DFT results

Within r2SCAN meta-GGA, Y<sub>5</sub>Ir<sub>2</sub>Ag [I4/mcm, no. 140] is found to have a nearest neighbours (Y–Ir) of 2.84 Å and a nearest neighbours (Y–Ag) of 3.28 Å.
Within r2SCAN meta-GGA, RhSn<sub>3</sub> [Cmce, no. 64] is found to have a nearest neighbours (Rh–Sn) of 2.75 Å.
Rb<sub>2</sub>ThMo<sub>3</sub>O<sub>12</sub> [C2/c, no. 15] was studied in r2SCAN meta-GGA, where its nearest neighbours (Mo–O) equals 1.71 Å, its nearest neighbours (Th–O) equals 2.33 Å and its nearest neighbours (Rb–O) equals 2.85 Å.
Within r2SCAN+U, wolframite-type manganese molybdate is found to have a nearest neighbours (Mo–O) of 1.78 Å and a nearest neighbours (Mn–O) of 2.08 Å.
Nb<sub>6</sub>Cr<sub>7</sub> [R-3m, no. 166] was studied in r2SCAN meta-GGA, where its nearest neighbours (Cr–Cr) equals 2.44 Å and its nearest neighbours (Nb–Nb) equals 2.59 Å.
Within r2SCAN+rVV10, ThHSI [R3m, no. 160] is found to have a nearest neighbours (Th–H) of 2.35 Å, a nearest neighbours (Th–S) of 2.79 Å and a nearest neighbours (H–I) of 3.14 Å.
Within r2SCAN meta-GGA, SrNi<sub>2</sub>Sb<sub>2</sub> [I4/mmm, no. 139] is found to have a nearest neighbours (Ni–Sb) of 2.51 Å and a nearest neighbours (Sr–Sb) of 3.49 Å.
Mg<sub>4</sub>Hf [I4/mmm, no. 139] was studied in r2SCAN meta-GGA, where its nearest neighbours (Mg–Hf) equals 3.13 Å and its nearest neighbours (Mg–Mg) equals 3.13 Å.
C<sub>12</sub>H<sub>15</sub>ClO<sub>3</sub> [P-1, no. 2] was studied in r2SCAN+rVV10, where its nearest neighbours (H–O) equals 1.01 Å, its nearest neighbours (C–H) equals 1.08 Å, its nearest neighbours (C–O) equals 1.25 Å, its nearest neighbours (C–C) equals 1.37 Å and its nearest neighbours (C–Cl) equals 1.81 Å.
MgHf<sub>2</sub>Nb<sub>3</sub>N<sub>6</sub> [C2/m, no. 12] was studied in r2SCAN meta-GGA, where its nearest neighbours (Hf–N) equals 2.13 Å, its nearest neighbours (Nb–N) equals 2.13 Å and its nearest neighbours (Mg–N) equals 2.17 Å.
Ca4RhGa3 [Pmm2] was studied in r2SCAN meta-GGA, where its nearest neighbours (Rh–Ga) equals 2.47 Å, its nearest neighbours (Ga–Ga) equals 2.59 Å, its nearest neighbours (Ca–Rh) equals 2.98 Å and its nearest neighbours (Ca–Ga) equals 3.06 Å.
Ni<sub>2</sub>Pd<sub>3</sub>Pt<sub>3</sub> [Pmmm, no. 47] was studied in r2SCAN meta-GGA, where its nearest neighbours (Ni–Pt) equals 2.71 Å, its nearest neighbours (Pd–Pd) equals 2.71 Å and its nearest neighbours (Pd–Pt) equals 2.71 Å.
Within r2SCAN meta-GGA, La<sub>5</sub>MgSn<sub>3</sub> [P6<sub>3</sub>/mcm, no. 193] is found to have a nearest neighbours (La–Sn) of 3.28 Å, a nearest neighbours (La–Mg) of 3.40 Å and a nearest neighbours (La–La) of 3.43 Å.
Within r2SCAN+rVV10, C<sub>10</sub>H<sub>10</sub>N<sub>8</sub>Ni [P-1, no. 2] is found to have a nearest neighbours (C–H) of 1.08 Å, a nearest neighbours (N–N) of 1.16 Å, a nearest neighbours (C–N) of 1.34 Å and a nearest neighbours (Ni–N) of 2.07 Å.
HfCuSn2 [P4/nmm] was studied in r2SCAN meta-GGA, where its nearest neighbours (Cu–Sn) equals 2.62 Å, its nearest neighbours (Sn–Sn) equals 2.94 Å and its nearest neighbours (Hf–Sn) equals 3.01 Å.
Y<sub>12</sub>Co<sub>6</sub>Ag [Im-3, no. 204] was studied in r2SCAN meta-GGA, where its nearest neighbours (Co–Co) equals 2.16 Å, its nearest neighbours (Y–Co) equals 2.70 Å and its nearest neighbours (Y–Ag) equals 3.48 Å.